Simulation summary

Sr2AgIn2 [C2/m] by r2SCAN (remark: metallic, and in good metals electrons carry most of the heat) => Pugh ratio (K/G) 2.13, speed of longitudinal sound waves 3.28 km/s, transverse acoustic velocity 1.76 km/s, average sound velocity 1.97 km/s, Debye temp. 187 K, lower limit of lattice thermal conductivity 0.38 W/m-K
W2RuIr9 [P4/mmm] by r2SCAN (remark: metallic, and in good metals electrons carry most of the heat) => Pugh ratio (K/G) 1.54, speed of longitudinal sound waves 5.58 km/s, transverse acoustic velocity 3.29 km/s, average sound velocity 3.65 km/s, Debye temp. 447 K, lower limit of lattice thermal conductivity 1.1 W/m-K